Simulation summary

formula  symmetry  expt.  theory  remark  heat of formation [eV/atom]
MgSc2SnSi  Pmc21, orthorhombic  -  DFT-r2SCAN  -  -0.6
Pd2SiGeSe6  Cm, monoclinic  -  DFT (LDA)  doubtful: it includes the strain energy of another functional's geometry  -0.3
CdMgZnO3  Cmc21, orthorhombic  -  SCAN+rVV10  doubtful: it includes the strain energy of another functional's geometry  -1.9
CdTe  Pbca  CdTe (F-43m): formation enthalpy -102.6 kJ/mol (298 K)  PET-OMat-S+D3(BJ) (machine-learned potential)  doubtful: it relaxed to a cell whose proportions differ from the given one's by over 8%  -0.3
Sb4SiSe4S4  Imm2, orthorhombic  -  DFT-PBEsol  -  -0.3
Cs2Tl3IBr4  Cm, monoclinic  -  PET-MAD-S 1.6+D3(BJ) (machine-learned potential)  -  -1.5
BaIrO3  C2/c  -  optB88-vdW  doubtful: it includes the strain energy of another functional's geometry  -2.1
HfAuN  R-3m, rhombohedral  -  DFT-HSE06  doubtful: it includes the strain energy of another functional's geometry  -1.1
ScPt2Zn  P63/mmc, hexagonal  -  r2SCAN+SOC  doubtful: it includes the strain energy of another functional's geometry  -1.0
Cs2MgSn  Cmcm  -  PBEsol+D3  -  -0.2
La4PdRh3  Cm, monoclinic  -  MACE-MPA-0 (machine-learned potential)  -  -0.8
In7GaAs6Sb2  Pm, monoclinic  -  r2SCAN+D3(BJ)+SOC  -  -0.3